DFT results

At the DFT (r2SCAN) level, the Cu_Ir–O_Ir pair (with O off-center) in iridium in Fm-3m (108-site cell, d_pair = 2.89 Å, site-to-site distance 2.72 Å, 1 host neighbor in common, CN(O–Ir) = 3) shows a shortest O-Ir distance of 2.00 Å and a displacement of O off the lattice site of 1.09 Å.